{"formula": "Mg2Co4AsP3", "sg": "Amm2", "xc": "MACE-MPA-0 (machine-learned potential)", "cell volume per atom [Å^3/atom]": 13}